crystal & space group & case & method & remark & result \\
\hline
rhombohedral CaCl$_6$Li$_2$Pb & No. 146 & magnesium-for-lithium substitution (site 2 of 2), 1 in 8 & r²SCAN & - & total magnetic moment per cell 1 μ_B; largest atomic spin magnetic moment 0.355 μ_B \\
tetragonal Ag$_4$MgY$_3$ & No. 123 & - & BEEF-vdW & - & density of electronic states g(E) within roughly 0.4 eV on either side of the Fermi level 0.797 states/eV per atom \\
tetragonal La$_4$PdZn & No. 124 & - & GGA-PBEsol & - & min. optical phonon freq. at Γ (imag. as negative) 31.08 1/cm \\
D019 Ir$_3$W & No. 194 & (10$\bar{1}$0) surface plane, 9.5 Å film & r²SCAN & - & electron work function 5.09 eV \\
monoclinic MoRu$_6$ & No. 12 & (001) surface plane, 11.9 Å film & MS1 & doubtful: it includes the strain energy of another functional's geometry & surface formation energy 3.20 J/m² \\
BeZnSiGeAs4 & I-4 & - & GGA-PBEsol & - & bulk modulus 75 GPa \\
MnFeS3 & P21/m & (010) surface, 8.1 Å film & r²SCAN & doubtful & surface formation energy 0.69 J/m² \\
Y3HfNi8 & R3m & neutral Y vacancy (next to 3 Hf, 12 Ni and 1 Y), 36-atom cell, from the pure elements & WC & doubtful: it includes the strain energy of another functional's geometry & formation energy E$_f$ 1.11 eV \\
Sr4CaS5 & I4/mmm & (100) surface, 4.2 Å film & r²SCAN & - & E$_{vac}$ − E$_{VBM}$ 4.84 eV \\
triclinic Au$_3$Sn$_2$Sr & No. 2 & neutral missing gold atom (12-fold site), 24-atom cell & r²SCAN & - & average outward displacement of the defect's nearest neighbors -0.054 Å; maximum atomic displacement in the host lattice 0.243 Å \\
monoclinic AlGaInP$_3$ & No. 9 & - & HISS & - & computed band gap 2.58 eV \\
monoclinic CuNi & No. 12 & (001) surface plane, 12.7 Å film & GGA-PBEsol & - & net magnetization 0.06 Bohr magnetons per atom \\
MgNi2In & P63/mmc & (10-10) surface, 3.7 Å film & HSE & doubtful: it includes the strain energy of another functional's geometry & surface formation energy 1.60 J/m² \\
triclinic Cd$_3$Hg$_2$S$_4$Se$_2$Zn & No. 1 & - & HSE & - & V/N 25.8 Å3/atom \\
tetragonal CrPt$_6$Y & No. 123 & gold-for-platinum substitution (next to 8 Pt and 4 Y), 1 in 24 & vdW-DF-cx & doubtful: it includes the strain energy of another functional's geometry & substitutional energy 0.40 eV \\
tetragonal As$_4$W$_5$ & No. 87 & - & HSE & - & computed band gap 0.00 eV \\
monoclinic C$_3$Ge$_3$Si$_8$Sn$_2$ & No. 6 & - & SCAN+rVV10 & doubtful: it includes the strain energy of another functional's geometry & mixing enthalpy with respect to R3m Si$_4$C$_3$Sn and R3m Si$_4$Ge$_3$Sn 166.3 meV atom⁻¹ \\
tetragonal FeNi$_4$Zn$_3$ & No. 123 & platinum-for-nickel substitution (next to 4 Ni and 8 Zn), 6.25% Pt & r²SCAN & - & density of electronic states g(E) within roughly 0.4 eV on either side of the Fermi level 0.480 states/eV per atom; spin polarisation near the Fermi level -32.78 %; total magnetic moment per cell 15.04 μ_B; largest atomic spin magnetic moment 3.032 μ_B \\
hexagonal Ga$_3$Ir$_2$Mg$_3$Rh & No. 189 & (10$\bar{1}$0) surface plane, 18.8 Å film & GGA-PBEsol & - & density of electronic states g(E) within roughly 0.2 eV on either side of the Fermi level 0.396 states/eV per atom \\
cubic AlMnPtTi & No. 216 & tantalum-for-titanium substitution, 1 in 8 & r2SCAN+rVV10 & - & substitutional energy 1.38 eV \\
MoIr8 & I4/mmm & (100) surface, 12.2 Å film & r²SCAN & - & average nearest-neighbor distance 2.630 Å; film thickness measured between the outermost atomic centers 10.68 Å; closest atom–atom distance 2.581 Å \\
monoclinic Al$_3$InP$_2$Sb$_2$ & No. 8 & - & PET-MAD-S 1.6 (machine-learned potential) & - & bulk modulus 60 GPa \\
tetragonal GaMgPt$_2$ & No. 139 & zinc-for-magnesium substitution, 1 in 8 & HSE & - & substitutional energy 0.68 eV \\
cubic Fe$_2$MnSi & No. 225 & platinum-for-silicon substitution, 1 in 8 & GGA-PBEsol & - & density of electronic states g(E) within roughly 0.4 eV on either side of the Fermi level 0.953 states/eV per atom; spin polarisation near the Fermi level 65.94 %; total magnetic moment per cell 20.7 μ_B; largest atomic spin magnetic moment 2.352 μ_B \\
monoclinic GaRhSe$_3$ & No. 11 & 2D slab, 2 layers & rVV10 & - & conduction band minimum below the vacuum level 4.90 eV \\
trigonal I$_6$Mg$_2$Mn & No. 162 & 2D slab, 2 layers & LDA+U & - & net magnetization 0.56 Bohr magnetons per atom \\
Ta4WMo3 & Pmmm & neutral Ta vacancy (next to 4 Mo and 4 W), 32-atom cell & r²SCAN & - & average outward displacement of the defect's nearest neighbors -0.071 Å; maximum atomic displacement in the host lattice 0.079 Å \\
tetragonal Cr$_2$Pt$_9$Ti & No. 123 & manganese-for-chromium substitution, 1 in 8 & GGA-PBEsol & - & a-axis length 3.878 Å; lattice parameter c 11.63 Å; average distance from the dopant site to its 12 nearest neighbors 2.753 Å; per-atom volume change ΔV/V$_0$ 0.055 % \\
monoclinic HfN$_5$Ti$_3$V & No. 8 & neutral vanadium on the titanium site (site 3 of 3), 30-atom cell, from the pure elements & r2SCAN-L & doubtful: it includes the strain energy of another functional's geometry & formation energy E$_f$ 1.43 eV \\
CdSiP2 & I-42d & Cu substituting for Si, 1 in 10 & GGA-PBEsol & doubtful: the moment doesn't fit the electron count, so bands are partly filled on this k-mesh & total magnetic moment per cell 0.725 μ_B; largest atomic spin magnetic moment 0.093 μ_B \\
BaMnWO6 & P312 & (11-20) surface, 7.6 Å film & GGA-PBEsol & - & net magnetization 0.33 Bohr magnetons per atom \\
rhombohedral SiTe & No. 166 & - & HISS & - & density of electronic states g(E) within roughly 0.2 eV on either side of the Fermi level 0.081 states/eV per atom \\